Relaxed structures from a DFT study of vanadium (V, which isn't a vacancy) on Al's site in GaAl7N8 (Cm)

They can include metastable forms and reference structures, such as a clean host or a free molecule. Learned potentials proposed many of the starting structures, and made any amorphous part.

A periodic cell (Al27Ga4N32V, charge +2), relaxed in r2SCAN with forces of up to 0.12 eV/Å left:
64
Lattice="-5.0094 -6.2314 -5.3961 5.0094 -6.2314 5.3961 -5.0098 -6.2314 5.3975" pbc="T T T"
Al -5.016 -7.839 -2.722
N -4.387 -9.351 -1.833
Al -2.509 -9.393 -1.767
N -4.339 -6.231 -1.801
V -2.498 -6.225 -1.801
N -1.973 -6.23 -0.052
N -6.91 -12.462 0.004
Ga -5.021 -9.35 0.005
N -6.971 -9.349 0.007
N -1.902 -9.35 0.009
N -1.902 -3.111 0.008
Al -7.533 -10.915 0.855
N -4.404 -10.934 0.929
Al -2.502 -10.912 0.908
N 0.613 -10.875 0.919
N -4.394 -7.761 0.922
Al -2.52 -7.838 0.93
N 0.603 -7.816 0.92
Al -2.521 -4.622 0.928
N 0.603 -4.646 0.919
N 0.612 -1.586 0.919
N -6.929 -13.975 2.734
Al -4.951 -14.02 2.706
N -1.888 -14.02 2.708
N -6.926 -10.944 2.731
Al -4.949 -10.903 2.705
N -1.887 -10.903 2.709
Al -0.005 -10.852 2.675
Al -5.008 -7.785 2.709
N -1.899 -7.788 2.698
Al 0 -7.78 2.705
N -1.9 -4.673 2.697
Al -0.001 -4.682 2.704
N -4.423 -15.573 3.596
Al -2.511 -15.581 3.596
N -4.381 -12.461 3.561
Al -2.477 -12.462 3.599
N -4.421 -9.35 3.596
Al -2.509 -9.343 3.598
N 0.623 -9.341 3.565
Al 2.5 -9.296 3.629
N -4.387 -6.231 3.561
Al -2.494 -6.23 3.592
N 0.593 -6.23 3.597
Al 2.494 -6.23 3.591
Al -5.005 -15.577 5.397
Ga -4.942 -12.463 5.4
N -1.893 -12.461 5.398
Al -5.005 -9.347 5.397
N -1.961 -9.342 5.405
Ga -0.011 -9.341 5.402
Al 0.01 -6.23 5.395
N 3.047 -6.23 5.393
Ga 4.992 -6.23 5.386
Al -0.005 -12.463 5.456
Al -2.503 -14.02 6.304
Al -2.504 -10.904 6.305
N 0.614 -10.932 6.319
Al -2.524 -7.777 6.254
N 0.605 -7.757 6.326
Al 2.506 -7.78 6.303
N -1.898 -14.022 8.094
N -1.899 -10.9 8.094
Al 0.001 -10.908 8.105

A periodic cell (Al27Ga4N32V, atomic moments summing to 1.8 μB), relaxed in r2SCAN with forces of up to 0.17 eV/Å left:
64
Lattice="-5.0094 -6.2314 -5.3961 5.0094 -6.2314 5.3961 -5.0098 -6.2314 5.3975" pbc="T T T"
Al -5.017 -7.796 -2.696
Al -2.491 -9.37 -1.798
N -4.384 -9.347 -1.836
N -4.494 -6.229 -1.797
V -2.472 -6.23 -1.804
N -6.913 -12.462 0.009
Al -5.004 -12.461 0.003
N -6.965 -9.332 -0.009
Ga -5.014 -9.344 -0.001
N -1.903 -9.345 0.006
Ga 0.007 -6.23 0.018
N -1.902 -3.114 0.005
N -1.936 -6.229 0.094
Al -7.515 -10.891 0.885
N -4.389 -10.934 0.914
Al -2.499 -10.904 0.901
N 0.612 -10.872 0.921
N -4.399 -7.76 0.928
Al -2.508 -7.806 0.931
N 0.618 -7.823 0.928
Al -2.509 -4.654 0.931
N 0.617 -4.637 0.929
N 0.611 -1.589 0.921
N -6.878 -14.098 2.655
Al -4.989 -14.036 2.691
N -1.911 -14.025 2.698
Al -4.989 -10.887 2.692
N -1.91 -10.898 2.697
Al -0.008 -10.895 2.699
N -6.878 -10.825 2.655
Al -5.008 -7.782 2.707
N -1.897 -7.797 2.718
Al 0.001 -7.791 2.705
N -1.896 -4.663 2.718
Al 0.002 -4.67 2.706
N -4.413 -15.584 3.603
Al -2.513 -15.574 3.595
N -4.41 -12.462 3.558
Al -2.494 -12.461 3.596
N -4.411 -9.338 3.602
Al -2.512 -9.35 3.596
N 0.626 -9.345 3.56
Al 2.52 -9.322 3.597
N -4.379 -6.23 3.563
Al -2.485 -6.23 3.601
N 0.59 -6.231 3.597
Al 2.494 -6.229 3.595
Al -5.005 -15.575 5.402
N -1.915 -12.461 5.402
Al -0.005 -12.462 5.409
N -1.954 -9.359 5.388
Al -5.004 -9.349 5.401
Ga -0.004 -9.348 5.395
N 3.056 -6.231 5.394
Ga 5.008 -6.23 5.396
Al -2.501 -14.014 6.307
Al -2.501 -10.909 6.307
N 0.609 -10.933 6.325
Al -2.506 -7.8 6.283
N 0.619 -7.757 6.309
Al 2.509 -7.789 6.298
N -1.897 -14.002 8.101
N -1.896 -10.92 8.1
Al 0.002 -10.909 8.104

A periodic cell (Al27Ga4N32V, charge -2, atomic moments summing to 3.1 μB), relaxed in r2SCAN:
64
Lattice="-5.0094 -6.2314 -5.3961 5.0094 -6.2314 5.3961 -5.0098 -6.2314 5.3975" pbc="T T T"
Al -4.979 -7.782 -2.694
N -4.381 -9.354 -1.841
Al -2.487 -9.341 -1.817
N -4.578 -6.23 -1.789
Al -2.487 -3.119 -1.816
V -2.299 -6.229 -1.639
Al -5.012 -12.461 0.001
Ga -5.032 -9.351 -0.007
N -6.977 -9.316 -0.023
N -1.912 -9.343 0.005
Al -0.003 -9.323 -0.003
Al -4.986 -6.23 0.008
N -1.912 -3.117 0.005
Al -0.003 -3.137 -0.003
N -1.993 -6.231 0.347
Al -7.516 -10.891 0.888
N -4.385 -10.936 0.898
Al -2.502 -10.901 0.898
N 0.607 -10.865 0.902
N -4.43 -7.782 0.946
N 0.607 -7.807 0.916
N 0.606 -4.654 0.916
N 0.607 -1.596 0.902
Al -2.541 -7.826 0.976
Al -2.541 -4.635 0.976
N -6.849 -14.184 2.57
N -6.849 -10.738 2.57
Al -5.011 -13.999 2.701
N -1.877 -14.049 2.668
Al -5.011 -10.924 2.701
N -1.877 -10.874 2.669
Al 0.03 -10.911 2.702
Al -5.03 -7.798 2.716
Al -0.008 -7.792 2.69
Al -0.008 -4.669 2.69
N -1.902 -7.821 2.756
N -1.902 -4.639 2.756
N -4.234 -12.461 3.482
N -4.413 -15.576 3.602
Al -2.519 -15.549 3.596
Al -2.37 -12.461 3.581
Al -2.519 -9.374 3.596
N -4.413 -9.347 3.603
N 0.628 -9.338 3.556
N -4.391 -6.23 3.554
Al -2.492 -6.23 3.589
N 0.575 -6.23 3.591
Al 2.478 -6.23 3.598
Ga -5.087 -12.462 5.306
N -1.896 -12.461 5.426
N -1.967 -9.375 5.373
Ga -0.023 -9.34 5.389
N -1.907 -6.23 5.386
N 3.055 -6.23 5.39
Ga 5.008 -6.23 5.396
Al -2.515 -14.005 6.306
Al -2.515 -10.918 6.306
N 0.579 -10.91 6.343
Al -2.507 -7.8 6.284
N 0.624 -7.755 6.294
Al 2.507 -7.79 6.294
N -1.913 -13.99 8.109
N -1.913 -10.934 8.109
Al -0.021 -10.894 8.112

A periodic cell (Al27Ga4N32V, charge -4), relaxed in r2SCAN with forces of up to 0.56 eV/Å left:
64
Lattice="-5.0094 -6.2314 -5.3961 5.0094 -6.2314 5.3961 -5.0098 -6.2314 5.3975" pbc="T T T"
Al -4.95 -7.843 -2.733
N -4.809 -6.23 -1.862
N -4.409 -9.392 -1.805
Al -2.528 -9.361 -1.798
V -1.994 -6.231 -1.725
N -1.986 -12.461 0.023
Ga -5.07 -9.397 0.032
N -7.007 -9.327 -0.033
N -1.946 -9.344 0.006
Al -0.033 -9.248 -0.017
Al -4.724 -6.23 0.03
Al -0.033 -3.212 -0.017
N -1.946 -3.116 0.006
Al -5.049 -12.462 0.06
N -2.683 -6.23 0.096
N 0.58 -10.844 0.85
N 0.58 -1.616 0.849
N -4.419 -10.955 0.943
Al -7.562 -10.876 0.874
Al -2.538 -10.896 0.941
Al -2.599 -7.825 0.934
Al -2.598 -4.636 0.934
N -4.482 -7.882 1.001
N 0.645 -7.797 0.954
N 0.645 -4.663 0.955
N -6.996 -14.174 2.596
N -1.802 -14.15 2.631
N -1.802 -10.774 2.631
N -6.994 -10.749 2.595
Al 0.058 -10.85 2.664
Al -5.063 -7.841 2.738
N -1.922 -7.785 2.711
Al -0.017 -7.77 2.687
N -1.922 -4.675 2.711
Al -0.017 -4.69 2.687
Al -5.031 -13.802 2.817
Al -5.032 -11.121 2.817
N -3.791 -12.461 3.479
N -4.425 -6.23 3.543
N -4.437 -15.539 3.606
Al -2.547 -15.549 3.572
Al -1.985 -12.462 3.605
N -4.437 -9.383 3.606
Al -2.548 -9.374 3.572
N 0.601 -9.3 3.59
Al 2.482 -9.331 3.599
Al -2.526 -6.23 3.577
N 0.548 -6.23 3.633
Al 2.45 -6.231 3.625
Ga -4.979 -12.461 5.054
N -1.997 -9.364 5.362
Ga -0.06 -9.295 5.428
N -1.952 -6.23 5.383
Ga 4.971 -6.23 5.393
N -1.739 -12.461 5.517
Al -2.481 -13.976 6.307
Al -2.48 -10.947 6.307
Al -2.552 -7.816 6.27
Al 2.472 -7.796 6.338
N 0.59 -7.736 6.34
N 0.527 -10.81 6.397
N -1.937 -13.991 8.149
N -1.937 -10.933 8.149
Al -0.054 -10.85 8.134

A periodic cell (Al27Ga4N32V, charge -4, atomic moments summing to 1.8 μB), relaxed in r2SCAN with forces of up to 0.24 eV/Å left:
64
Lattice="-5.0094 -6.2314 -5.3961 5.0094 -6.2314 5.3961 -5.0098 -6.2314 5.3975" pbc="T T T"
Al -4.945 -7.834 -2.722
N -4.396 -9.389 -1.814
Al -2.513 -9.384 -1.786
N -4.779 -6.23 -1.846
V -2.043 -6.23 -1.73
N -1.96 -12.462 0.02
Ga -0.011 -12.462 0.003
Ga -5.066 -9.391 0.018
N -7 -9.325 -0.043
N -1.916 -9.341 0.011
N -1.915 -3.119 0.011
Al -5.04 -12.461 0.067
Al -4.724 -6.23 0.05
N -2.718 -6.23 0.128
Al -7.525 -10.883 0.896
N -4.385 -10.943 0.91
Al -2.512 -10.895 0.93
N 0.609 -10.852 0.87
Al -2.604 -7.831 0.939
N 0.643 -7.8 0.945
N 0.643 -4.66 0.945
Al -2.604 -4.63 0.939
N 0.609 -1.608 0.871
N -4.489 -7.892 1.008
N -6.936 -14.251 2.593
N -1.802 -14.137 2.633
N -1.802 -10.786 2.633
N -6.935 -10.673 2.592
Al -5.028 -13.791 2.741
Al -5.028 -11.133 2.741
Al 0.064 -10.858 2.674
Al -5.061 -7.843 2.745
N -1.915 -7.787 2.711
Al -0.012 -7.772 2.689
N -1.915 -4.672 2.71
Al -0.012 -4.689 2.689
N -3.816 -12.462 3.497
N -4.413 -6.23 3.548
N -4.434 -15.525 3.603
Al -2.544 -15.546 3.57
Al -1.996 -12.462 3.608
N -4.434 -9.398 3.603
Al -2.544 -9.377 3.57
N 0.613 -9.303 3.583
Al 2.496 -9.308 3.61
Al -2.518 -6.23 3.578
N 0.554 -6.23 3.631
Al 2.457 -6.23 3.628
Ga -4.939 -12.462 5.112
Al -5.012 -15.51 5.387
Al -5.012 -9.413 5.386
N -1.99 -9.367 5.354
Ga -0.057 -9.301 5.415
N -1.936 -6.23 5.377
N -1.736 -12.461 5.513
Al -2.469 -13.979 6.305
Al -2.469 -10.944 6.305
Al -2.515 -7.808 6.292
Al 2.497 -7.797 6.327
N 0.624 -7.748 6.306
N 0.521 -10.8 6.404
N -1.933 -13.978 8.145
N -1.933 -10.946 8.145
Al -0.051 -10.848 8.141

A periodic cell (Al27Ga4N32V, charge -4, atomic moments summing to 2.9 μB), relaxed in r2SCAN with forces of up to 0.17 eV/Å left:
64
Lattice="-5.0094 -6.2314 -5.3961 5.0094 -6.2314 5.3961 -5.0098 -6.2314 5.3975" pbc="T T T"
Al -4.949 -7.791 -2.693
N -4.379 -9.365 -1.837
Al -2.482 -9.265 -1.784
N -4.6 -6.23 -1.815
Al -2.483 -3.195 -1.784
V -2.26 -6.23 -1.55
N -1.945 -12.462 0.004
Ga -5.067 -9.402 -0.013
N -1.896 -9.39 0.033
N -6.999 -9.327 -0.046
Al 0.006 -9.286 0.009
Al 0.006 -3.174 0.009
N -1.896 -3.07 0.033
Al -4.677 -6.23 0.081
N -2.736 -6.23 0.42
N -4.384 -10.962 0.89
Al -7.516 -10.894 0.862
Al -2.504 -10.923 0.922
N 0.618 -10.863 0.893
Al -2.611 -7.889 0.948
N 0.654 -7.8 0.932
N 0.654 -4.66 0.932
Al -2.611 -4.572 0.947
N 0.618 -1.597 0.893
N -4.521 -7.934 1.006
N -6.826 -14.18 2.52
N -6.826 -10.743 2.519
N -1.829 -14.075 2.665
Al -4.996 -13.955 2.725
Al -4.996 -10.969 2.725
Al 0.061 -10.9 2.703
N -1.829 -10.848 2.665
Al -5.068 -7.837 2.741
N -1.891 -7.827 2.725
Al 0.009 -7.787 2.671
Al 0.009 -4.673 2.671
N -1.891 -4.633 2.724
N -4.044 -12.462 3.361
N -4.405 -6.23 3.537
Al -2.501 -6.23 3.523
N -4.408 -15.557 3.62
Al -2.519 -15.548 3.579
Al -2.223 -12.462 3.605
N -4.408 -9.366 3.62
Al -2.519 -9.375 3.579
N 0.63 -9.326 3.559
N 0.572 -6.23 3.594
Al 2.473 -6.23 3.611
Ga -5.093 -12.461 5.131
N -1.919 -6.23 5.34
N -1.99 -9.364 5.35
Ga -0.057 -9.29 5.383
Ga -5.007 -6.23 5.396
Al -0.011 -6.23 5.391
N -1.788 -12.461 5.457
Al -2.465 -13.987 6.31
Al -2.465 -10.935 6.31
Al -2.506 -7.797 6.258
Al 2.506 -7.769 6.318
N 0.625 -7.73 6.286
N 0.488 -10.758 6.403
Al -0.058 -10.855 8.137
N -1.937 -14.011 8.154
N -1.937 -10.911 8.154

A periodic cell (Al27Ga4N32V, charge -3, atomic moments summing to 2.4 μB), relaxed in r2SCAN with forces of up to 0.23 eV/Å left:
64
Lattice="-5.0094 -6.2314 -5.3961 5.0094 -6.2314 5.3961 -5.0098 -6.2314 5.3975" pbc="T T T"
Al -4.964 -7.788 -2.698
N -4.372 -9.357 -1.84
Al -2.478 -9.324 -1.808
N -4.575 -6.23 -1.829
Al -2.479 -3.136 -1.809
V -2.255 -6.23 -1.539
Ga -10.013 -12.462 0.005
N -1.943 -12.462 0.005
Ga -5.059 -9.393 -0.015
N -6.992 -9.338 -0.036
N -1.907 -9.344 0.013
Al 0.009 -9.292 0.012
Al 0.009 -3.168 0.012
N -1.907 -3.116 0.012
Al -4.74 -6.23 0.062
N -2.787 -6.23 0.305
N -4.38 -10.954 0.884
Al -7.512 -10.895 0.893
Al -2.499 -10.905 0.906
N 0.616 -10.861 0.898
N 0.66 -7.802 0.926
N 0.66 -4.659 0.926
N 0.616 -1.6 0.898
N -4.522 -7.918 1.009
Al -2.621 -7.863 0.978
Al -2.622 -4.597 0.978
N -6.828 -14.159 2.578
N -6.829 -10.764 2.577
N -1.844 -14.077 2.661
Al -4.977 -13.978 2.704
Al -4.977 -10.946 2.704
Al 0.046 -10.904 2.698
N -1.844 -10.846 2.661
Al -5.057 -7.825 2.746
N -1.888 -7.809 2.725
Al 0.016 -7.787 2.671
N -1.888 -4.651 2.725
Al 0.016 -4.674 2.671
N -4.093 -12.462 3.374
N -4.394 -6.23 3.548
N -4.408 -15.561 3.623
Al -2.517 -15.558 3.586
Al -2.263 -12.462 3.587
N -4.409 -9.363 3.623
Al -2.517 -9.365 3.586
N 0.637 -9.335 3.556
Al -2.493 -6.23 3.566
N 0.576 -6.23 3.594
Al 2.474 -6.23 3.611
Ga -5.054 -12.462 5.169
N -1.795 -12.461 5.432
N -1.982 -9.353 5.361
Ga -0.05 -9.299 5.381
N -1.911 -6.23 5.374
Al -0.004 -6.23 5.392
Al -2.459 -13.988 6.297
Al -2.459 -10.935 6.297
Al -2.503 -7.796 6.289
Al 2.51 -7.787 6.302
N 0.629 -7.737 6.28
N 0.487 -10.774 6.405
N -1.927 -13.996 8.137
N -1.927 -10.927 8.137
Al -0.048 -10.866 8.143

A periodic cell (Al27Ga4N32V, charge -3, atomic moments summing to 3.5 μB), relaxed in r2SCAN with forces of up to 0.17 eV/Å left:
64
Lattice="-5.0094 -6.2314 -5.3961 5.0094 -6.2314 5.3961 -5.0098 -6.2314 5.3975" pbc="T T T"
Al -4.978 -7.787 -2.699
N -4.394 -9.361 -1.848
Al -2.495 -9.258 -1.785
N -4.617 -6.23 -1.81
Al -2.495 -3.203 -1.785
V -2.359 -6.229 -1.537
Ga -5.03 -9.351 -0.012
N -1.888 -9.387 0.026
N -6.974 -9.31 -0.032
Al -4.961 -6.23 0.001
N -1.888 -3.073 0.026
N -1.917 -6.23 0.489
Al -7.51 -10.893 0.864
N -4.386 -10.941 0.895
Al -2.503 -10.915 0.905
N 0.616 -10.87 0.896
Al -2.541 -7.835 0.916
N 0.627 -7.815 0.917
Al -2.541 -4.626 0.916
N 0.627 -4.645 0.917
N 0.616 -1.59 0.896
N -4.44 -7.788 0.955
N -6.842 -14.167 2.529
N -6.842 -10.755 2.529
Al -5.023 -13.986 2.708
N -1.877 -14.045 2.672
Al -5.023 -10.937 2.708
N -1.877 -10.878 2.671
Al 0.031 -10.904 2.697
Al -5.043 -7.807 2.72
N -1.915 -7.842 2.746
Al -0.022 -7.791 2.676
Al -0.022 -4.67 2.676
N -1.915 -4.618 2.746
N -4.214 -12.462 3.473
N 0.615 -9.331 3.549
N -4.397 -6.23 3.546
Al -2.493 -6.23 3.545
N -4.415 -15.57 3.602
Al -2.522 -15.545 3.59
Al -2.354 -12.462 3.593
N -4.415 -9.353 3.601
Al -2.522 -9.379 3.59
N 0.57 -6.23 3.582
Al 2.476 -6.23 3.595
Ga -5.093 -12.461 5.303
Al -5.006 -15.554 5.396
N -1.885 -12.461 5.442
Al -5.006 -9.37 5.396
N -1.965 -9.38 5.364
Ga -0.021 -9.341 5.384
N -1.909 -6.23 5.353
Al -0.006 -6.23 5.388
N 3.054 -6.23 5.39
Al -2.503 -14.011 6.324
Al -2.503 -10.911 6.324
Al -2.5 -7.798 6.26
N 0.624 -7.751 6.291
Al 2.506 -7.777 6.302
N 0.569 -10.904 6.352
N -1.924 -14.016 8.135
N -1.925 -10.907 8.135
Al -0.034 -10.885 8.116
Ga -0.003 -12.462 10.788

A periodic cell (Al27Ga4N32V, charge -1, atomic moments summing to 2.5 μB), relaxed in r2SCAN with forces of up to 0.16 eV/Å left:
64
Lattice="-5.0094 -6.2314 -5.3961 5.0094 -6.2314 5.3961 -5.0098 -6.2314 5.3975" pbc="T T T"
Ga -5.01 -6.231 -5.39
Al -5.019 -7.783 -2.691
V -2.487 -6.23 -1.897
Al -2.484 -9.374 -1.801
N -4.383 -9.346 -1.836
N -4.578 -6.23 -1.782
Al -5.001 -12.461 0.002
N -6.97 -9.34 -0.009
Ga -5.023 -9.345 0.001
N -1.901 -9.345 0.007
Ga -0.015 -6.23 0.014
N -1.901 -3.115 0.007
N -1.937 -6.23 0.13
Al -7.519 -10.922 0.924
N -4.378 -10.934 0.906
Al -2.495 -10.899 0.901
N 0.598 -10.867 0.92
N -4.404 -7.76 0.935
Al -2.507 -7.793 0.926
N 0.618 -7.826 0.928
Al -2.507 -4.667 0.926
N 0.618 -4.635 0.928
N 0.598 -1.594 0.92
N -6.83 -14.187 2.626
N -6.83 -10.737 2.626
Al -4.983 -14.045 2.688
N -1.921 -14.033 2.696
Al -4.983 -10.879 2.688
N -1.921 -10.89 2.696
Al -0.009 -10.908 2.705
Al -5.009 -7.783 2.711
N -1.894 -7.801 2.72
Al 0.001 -7.794 2.702
N -1.894 -4.659 2.72
Al 0.001 -4.667 2.703
N -4.403 -15.593 3.607
Al -2.511 -15.579 3.6
N -4.403 -12.462 3.555
Al -2.481 -12.461 3.601
N -4.402 -9.331 3.607
Al -2.51 -9.344 3.6
N 0.627 -9.346 3.56
Al 2.526 -9.318 3.595
N -4.376 -6.23 3.565
Al -2.479 -6.23 3.597
N 0.591 -6.23 3.593
Al 2.492 -6.23 3.599
Al -5.004 -15.574 5.4
N -1.926 -12.461 5.418
Al -0.012 -12.462 5.41
N -1.96 -9.351 5.387
Al -5.003 -9.35 5.4
Ga -0.013 -9.347 5.397
N -1.889 -6.23 5.386
N 3.057 -6.23 5.396
Al -2.503 -14.022 6.31
Al -2.503 -10.9 6.31
N 0.605 -10.931 6.331
Al -2.509 -7.77 6.321
N 0.632 -7.757 6.301
Al 2.514 -7.793 6.298
N -1.895 -13.987 8.106
N -1.895 -10.935 8.106
Al 0.001 -10.909 8.107

A periodic cell (Al27Ga4N32V, charge +1, atomic moments summing to 0.9 μB), relaxed in r2SCAN with forces of up to 0.18 eV/Å left:
64
Lattice="-5.0094 -6.2314 -5.3961 5.0094 -6.2314 5.3961 -5.0098 -6.2314 5.3975" pbc="T T T"
Al -5.014 -7.812 -2.698
Al -2.498 -9.362 -1.793
N -4.384 -9.348 -1.834
N -4.409 -6.23 -1.78
V -2.484 -6.23 -1.781
N -6.917 -12.46 0.004
Al -5.006 -12.461 0
N -6.972 -9.341 0
Ga -5.022 -9.346 0.001
N -1.908 -9.347 0.001
Al -0.001 -9.345 0.002
N -1.991 -6.228 0.035
N -1.908 -3.11 0.001
Al -0.001 -3.112 0.002
Al -7.535 -10.903 0.868
N -4.401 -10.933 0.921
Al -2.505 -10.906 0.904
N 0.601 -10.873 0.925
N -4.407 -7.76 0.928
Al -2.525 -7.831 0.934
N 0.596 -7.814 0.922
Al -2.525 -4.626 0.934
N 0.596 -4.644 0.921
N 0.601 -1.585 0.925
N -6.899 -14.011 2.678
Al -4.971 -14.027 2.7
N -1.899 -14.017 2.702
N -6.897 -10.908 2.679
Al -4.971 -10.895 2.7
N -1.899 -10.902 2.702
Al -0.005 -10.878 2.699
Al -5.015 -7.784 2.711
N -1.903 -7.791 2.709
Al -0.004 -7.785 2.707
N -1.904 -4.665 2.709
Al -0.005 -4.673 2.706
N -4.42 -15.578 3.601
Al -2.514 -15.571 3.596
N -4.401 -12.461 3.564
Al -2.493 -12.46 3.598
N -4.42 -9.343 3.601
Al -2.514 -9.347 3.595
N 0.625 -9.341 3.562
Al 2.511 -9.327 3.603
N -4.391 -6.229 3.563
Al -2.498 -6.228 3.595
N 0.587 -6.229 3.596
Al 2.489 -6.229 3.59
Ga -4.998 -12.46 5.404
N -1.916 -12.46 5.403
Al -0.02 -12.461 5.44
N -1.963 -9.348 5.395
Ga -0.013 -9.343 5.397
N 3.044 -6.228 5.391
Ga 4.993 -6.229 5.393
Al -2.513 -14.018 6.304
Al -2.513 -10.902 6.305
N 0.602 -10.93 6.325
Al -2.526 -7.786 6.263
N 0.608 -7.757 6.318
Al 2.504 -7.783 6.299
N -1.905 -14.017 8.096
N -1.905 -10.903 8.096
Al -0.005 -10.906 8.107

A periodic cell (Al27Ga4N32V, charge +2), relaxed in r2SCAN:
64
Lattice="-5.0094 -6.2314 -5.3961 5.0094 -6.2314 5.3961 -5.0098 -6.2314 5.3975" pbc="T T T"
Al -5.017 -7.793 -2.689
Al -2.484 -9.357 -1.8
N -4.391 -9.346 -1.831
Al -2.532 -6.28 -1.781
N -4.417 -6.234 -1.8
Al -4.948 -12.463 0.002
N -1.949 -12.458 0.006
N -6.931 -12.424 0.027
N -6.983 -9.388 0.028
N -1.891 -9.35 0.009
Ga -4.943 -9.345 -0.001
Al -5.006 -6.229 0.008
N -1.957 -6.227 -0.005
Ga -0.005 -6.221 0.001
N -1.903 -3.118 0.001
Al 0.004 -3.127 0.003
V -7.498 -10.906 0.91
N -4.394 -10.935 0.923
Al -2.493 -10.9 0.91
N 0.696 -10.878 0.922
N -4.401 -7.762 0.921
Al -2.497 -7.789 0.909
N 0.612 -7.818 0.926
Al -2.51 -4.67 0.9
N 0.614 -4.643 0.924
N 0.608 -1.589 0.926
N -6.907 -14.02 2.705
Al -5.007 -14.014 2.701
N -1.904 -14.027 2.711
N -6.926 -10.905 2.659
Al -4.951 -10.905 2.704
N -1.887 -10.9 2.698
Al -5.008 -7.789 2.7
N -1.902 -7.789 2.708
Al -0.005 -7.788 2.706
N -1.897 -4.668 2.7
Al 0.005 -4.672 2.698
Al -0.005 -10.902 2.757
Al -2.531 -15.584 3.545
Al -2.505 -6.224 3.546
N -4.417 -15.579 3.597
N -4.393 -12.459 3.559
Al -2.491 -12.464 3.598
N -4.426 -9.349 3.595
Al -2.514 -9.343 3.593
N 0.626 -9.343 3.559
Al 2.503 -9.295 3.622
N -4.385 -6.228 3.559
N 0.586 -6.231 3.602
Al 2.496 -6.218 3.592
Al -5.012 -15.533 5.374
N -1.903 -12.47 5.396
N -1.958 -9.339 5.391
Ga -0.007 -9.348 5.402
Ga -5.031 -6.288 5.363
Al -2.521 -13.973 6.333
Al -2.505 -10.907 6.3
N 0.609 -10.935 6.319
Al -2.522 -7.828 6.333
N 0.608 -7.755 6.317
Al 2.507 -7.795 6.308
N -1.897 -14.009 8.102
N -1.903 -10.907 8.096
Al -0.009 -10.905 8.091

A periodic cell (Al27Ga4N32V, atomic moments summing to 1.8 μB), relaxed in r2SCAN with forces of up to 0.17 eV/Å left:
64
Lattice="-5.0094 -6.2314 -5.3961 5.0094 -6.2314 5.3961 -5.0098 -6.2314 5.3975" pbc="T T T"
Al -5.007 -7.788 -2.695
N -4.378 -9.346 -1.846
Al -2.485 -9.349 -1.804
N -4.42 -6.232 -1.795
Al -2.517 -6.243 -1.778
Al -2.492 -3.102 -1.773
N -6.948 -9.262 -0.048
Ga -5.004 -9.327 -0.014
N -1.914 -9.348 -0.001
Al -0.002 -9.339 -0.002
Al -5.004 -6.227 0.007
N -1.957 -6.237 0.016
Ga -0.007 -6.23 0.001
N -1.9 -3.107 0.021
Al 0.005 -3.115 0.005
V -7.457 -10.908 0.907
N -4.434 -10.935 0.924
Al -2.517 -10.901 0.905
N 0.549 -10.871 0.923
N -4.393 -7.754 0.926
Al -2.503 -7.798 0.907
N 0.61 -7.816 0.922
Al -2.5 -4.669 0.908
N 0.611 -4.642 0.923
N 0.612 -1.589 0.923
N -6.91 -14.015 2.703
Al -5.009 -14.015 2.702
N -1.894 -14.013 2.693
Al -4.991 -10.907 2.729
N -1.91 -10.9 2.701
Al -0.006 -10.901 2.711
Al -5.008 -7.789 2.702
N -1.895 -7.805 2.691
Al 0.002 -7.793 2.701
N -1.899 -4.669 2.705
Al 0.002 -4.671 2.702
N -6.88 -10.908 2.806
N -4.422 -15.575 3.592
Al -2.52 -15.564 3.568
N -4.376 -12.469 3.567
Al -2.482 -12.462 3.6
N -4.41 -9.339 3.603
Al -2.509 -9.346 3.597
N 0.623 -9.344 3.565
N -4.386 -6.233 3.556
Al -2.491 -6.247 3.575
N 0.6 -6.231 3.587
Al 2.5 -6.228 3.588
N -1.9 -12.449 5.402
N -1.956 -9.362 5.397
Ga -0.005 -9.349 5.401
N -1.873 -6.319 5.35
Al 0.022 -6.252 5.386
N 3.04 -6.229 5.391
Ga 5 -6.235 5.391
Al -2.51 -13.99 6.306
Al -2.506 -10.908 6.306
N 0.618 -10.935 6.32
Al -2.507 -7.811 6.303
N 0.619 -7.764 6.324
Al 2.509 -7.786 6.304
N -1.899 -14.017 8.1
N -1.895 -10.908 8.097
Al 0.004 -10.907 8.098

A periodic cell (Al27Ga4N32V, charge -2, atomic moments summing to 3.1 μB), relaxed in r2SCAN with forces of up to 0.11 eV/Å left:
64
Lattice="-5.0094 -6.2314 -5.3961 5.0094 -6.2314 5.3961 -5.0098 -6.2314 5.3975" pbc="T T T"
Al -5.017 -7.802 -2.683
N -4.388 -9.353 -1.821
Al -2.498 -9.349 -1.784
N -4.428 -6.247 -1.785
Al -2.523 -6.238 -1.788
Al -2.487 -3.129 -1.782
N -7.016 -9.039 -0.169
Ga -9.978 -12.451 0.01
Al -5.008 -12.45 0.012
Ga -5.098 -9.433 0.043
N -1.893 -9.337 -0.006
Al -5.014 -6.253 0.013
N -1.98 -6.257 0.03
Ga -0.036 -6.225 -0.004
N -1.905 -3.107 0.027
Al -0.002 -3.114 0.005
V -7.294 -10.783 0.79
Al -2.394 -10.919 0.918
N 0.484 -10.861 0.929
N -4.41 -7.785 0.922
Al -2.524 -7.821 0.909
N 0.582 -7.793 0.938
Al -2.509 -4.678 0.899
N 0.595 -4.641 0.93
N 0.612 -1.603 0.935
N -4.247 -11.008 0.971
N -6.918 -14.025 2.712
Al -5.021 -14.01 2.694
N -1.898 -13.991 2.653
Al -5.012 -10.912 2.691
N -1.877 -10.897 2.744
Al 0.023 -10.907 2.704
Al -5.016 -7.806 2.693
N -1.907 -7.811 2.687
Al -0.016 -7.789 2.715
N -1.906 -4.665 2.686
Al -0.01 -4.667 2.722
N -6.862 -10.931 2.897
Al -2.552 -15.546 3.536
N -4.39 -6.244 3.542
N -4.452 -15.576 3.563
N -4.379 -12.479 3.576
Al -2.486 -12.462 3.603
N -4.41 -9.344 3.61
Al -2.511 -9.348 3.607
N 0.624 -9.34 3.572
Al -2.49 -6.237 3.608
N 0.605 -6.229 3.588
Al 2.5 -6.234 3.594
N -1.838 -6.441 5.311
Al -4.98 -15.576 5.396
N -1.905 -12.401 5.41
N -1.961 -9.372 5.41
Ga -0.014 -9.347 5.405
N 3.086 -6.252 5.365
Al -2.544 -13.93 6.299
Al -2.521 -10.893 6.315
N 0.609 -10.946 6.319
Al -2.506 -7.801 6.307
N 0.624 -7.772 6.322
Al 2.507 -7.771 6.284
N -1.912 -14.02 8.094
N -1.907 -10.909 8.102
Al -0.008 -10.917 8.098
